Within ωB97M(2)//PBE0-D3(BJ), the gas-phase reaction Ge(OiPr)2 → GeH(OiPr) + Me2CO (remark: not checked against measurements) is found to have a reaction enthalpy at 298 K of 160.4 kJ/mol.
the gas-phase reaction CH2CHCHCCH2 → CH2CCHCCH + H2 was studied in ωB97M-V//PBE0-D3(BJ) (remark: not checked against measurements), where its reaction enthalpy at 298 K equals 188.7 kJ/mol.